Computed values

## Na2I3BrF2 [#107]
DFT (PBEsol) results
energy of formation: -1.30 eV per atom